Computed values

At the DFT-HSE06 level, BaV2O4(SeO3)2·H2O (P2_1/c, No. 14) shows a computed least direct gap of 2.69 eV and a computed band gap with spin-orbit coupling of 2.62 eV.
At the DFT-HSE06 level, In2Sn2Se5 (C2/m) shows a computed least direct gap of 0.33 eV, a computed band gap with spin-orbit coupling of 0.30 eV and a computed least direct gap with spin-orbit coupling of 0.30 eV.
According to DFT-HSE06, K3CeNb2O8 (P-3m1, No. 164) has a computed least direct gap of 3.32 eV.
According to DFT-HSE06, Hf2ON2 (P1) has a computed least direct gap of 3.17 eV, a computed band gap with spin-orbit coupling of 3.02 eV and a computed least direct gap with spin-orbit coupling of 3.17 eV.
According to DFT-HSE06, Na2Cr2HfS6 (C2/m, No. 12) has a computed least direct gap of 2.63 eV and a computed band gap with spin-orbit coupling of 2.53 eV.
According to DFT-HSE06, Na2LaPrS4 (P2/m) (remark: 4f levels left out) has a computed least direct gap of 3.18 eV.
According to DFT-HSE06, Rb2MgPa2Te6 (C2/m, No. 12) has a computed least direct gap of 2.26 eV.
According to DFT-r2SCAN, BiMgF5 (Immm) has a computed least direct gap of 4.29 eV and a computed band gap with spin-orbit coupling of 3.42 eV.